Computed values

## C (Fd-3m, #227), shear plane (001), shear direction [100], remaining stresses zero
RPBE results
remark: not checked against measurements; in r2SCAN an instability sets in before the peak
engineering shear strain γ_m corresponding to the stress maximum: 35 %

## a-HfO2 (6.7 OH/nm²), reaction O-H* + HfCl4 → O-HfCl3* + HCl at a full inhibitor layer of butanethiol (bound by BuSH + OH* → C4H9S* + H2O; 3.3 per nm²), less one molecule per cell,, 1.19 nm² supercell
HSE06-D3(BJ)//r2SCAN+rVV10 results
remark: not checked against measurements; one patch of a glass that a learned potential made; the separated products may be too high
reaction energy including product desorption, relative to the separated reactants: -0.80 eV

## pair of neutral F and Tl atoms in vacuum, lowest state found, impact parameter b = 0, vs. E_cm
scalar-relativistic MP2 results
remark: not checked against measurements
r_min(E = 300 eV): 0.740 Å
r_min(E = 1000 eV): 0.521 Å
r_min(E = 3000 eV): 0.3528 Å

## Al(CH2CHCH2)(C2H5)2* → Al(CH2CHCH2)(C2H5)* + C2H5* on Al/Ir-terminated IrAl(110)
optB88-vdW//rev-vdW-DF2 results
remark: the same calculation in rev-vdW-DF2 missed its lab check
E_a from the adsorbed reactant: 0.04 eV
transition-state level on the energy profile, with the gas-phase reactant as zero: -2.73 eV

## CoSi2 (Fm-3m, #225), interstitial chlorine (Cl_{i})
LAK + defect scattering theory results
remark: not checked against measurements; a host atom left its site as it relaxed; may depend on the cell's size
dilute-limit defect resistivity per at.%: 20.3 μΩ cm per at.%

## one Pb atom on free-standing graphene with a Stone-Wales defect, where it lands, in a periodic sheet of 72 atoms
r2SCAN+rVV10 results
work function on the side with the atom: 3.77 eV

## interstitial molecular O2 in amorphous In-Ga-Zn-O with In:Ga:Zn of 1:2:1, site next to a void, relaxing at q = 0 to triplet O2 with one O–Zn bond of 2.46 Å and no metal bond on the other O
HSE results
remark: a learned potential made the glass; not checked against measurements, and a related check on crystals missed; one site in one model
transition level ε(2-/0) measured down from the CBM: 0.58 eV
transition level ε(-/0) measured down from the CBM: 0.55 eV
transition level ε(2-/-) measured down from the CBM: 0.61 eV

## β-NiAl, substitutional niobium on the aluminum site (NbAl)
RPBE results
remark: not checked against measurements
one third of the trace of the isotropic elastic dipole tensor, Tr(P)/3 (positive if the defect expands the lattice): 6.4 eV

## the Σ21 (111) twist grain boundary in rock-salt TiN
LAK + Landauer transport results
remark: the same calculation in r2SCAN missed its lab check on pure metals' clean boundaries
RA: 0.947 fΩ m²
mean electron reflectance: 55.6 %
Landauer conductance per unit area: 0.5874 ×10¹⁵ S/m²

## Al–ligand bond scission on Al-terminated Al3Ti(110) (Al(CH3CH(CH2)CH3)I2* → AlI2* + CH3CH(CH2)CH3*)
rev-vdW-DF2 results
remark: this method puts whole depositions too far uphill; an adsorbate has partly split
reaction energy at infinite separation of the adsorbed species: 0.23 eV

## 2-atom Ta cluster on a θ-TaN(0001) slab whose next N plane is replaced entirely by NH, lowest-energy configuration found, surface reaction allowed
GGA-PBEsol results
remark: it reacts with the surface, and a lower structure may well be missing; an idealized termination
min. d(Ta–Ta), intracluster: 3.04 Å
minimum distance to surface H atoms: 1.82 Å
net Bader charge of the cluster: 4.14 e
sum of the Hirshfeld spin moments of the cluster atoms: 0.0 μB
binding energy of the cluster to the surface, relative to the free cluster in the same frozen geometry (positive if bound): 15.87 eV

## the gas-phase reaction AsI3 → AsI2 + I
a collision-limit estimate on ωB97M-V//PBE0-D3(BJ) results
remark: not checked against measurements
log10 k_∞ (s⁻¹), upper bound, 200 °C: -1.2
log10 k_∞ (s⁻¹), upper bound, 300 °C: 2.0
log10 k_∞ (s⁻¹), upper bound, 400 °C: 4.2

## bulk MgCl2 (R-3m), etch reaction MgCl2(s) + H2O(g) → MgCl(OH)(g) + HCl(g)
r2SCAN+rVV10 results
ΔE_overall per atom removed: 3.57 eV

## zircon-type ZrSiO4, zirconium vacancy (VZr), charge -3, spin 1/2, about Cs symmetry, nucleus: Zr with 8 O at 1.97 to 2.38 Å, 2.37 Å from the atom with the most spin
r2SCAN on HSE06 geometries results
remark: this charge is never the stable one; the state is in doubt; the isotropic part lacks core polarization; in a test radical the isotropic part was over 25% off the all-electron value
⁹¹Zr dipolar hyperfine term T (A∥ = a_iso + 2T): 0.41 MHz

## dehydrated amorphous SiO2 with strained, exposed Si sites and 1.4 free OH/nm², Hf atom (in C11H13Hf; bonded to 11 C, and to O of the surface) of reacted HfCp2Me2 (split into C11H13Hf (on O) and CH3 (on Si)), coverage = 0.69/nm2
r2SCAN on r2SCAN+rVV10 geometries results
remark: one small patch, and a learned potential made the glass; the surface is metastable, as it has a lower form; other products may be lower
atoms-in-molecules (AIM) charge on Hf in the ground state: 2.23 e
net Bader charge of the core-ionized hafnium atom, core-hole charge included: 2.15 e
core-hole-induced increase in the adsorbate's Bader electron count (overestimates CT): 0.18

## CH2OH(ads) → CH2(ads) + OH(ads) on NbSi2(10-12) with Si termination
rev-vdW-DF2 results
C-O bond length in the transition state (breaking bond): 1.79 Å
TS imaginary mode frequency with a frozen slab (absolute value): 322 cm^-1
net atomic Bader charges summed over the adsorbate in the transition state: -0.77 e
zero-point vibrational energy correction to the forward reaction barrier: -0.08 eV